We ran HSE06 hybrid DFT on PbLaCsF6 [P3, #143] (P3 ordering, 60% unlike pairs) and found that its theoretical band gap Eg is 6.7 eV.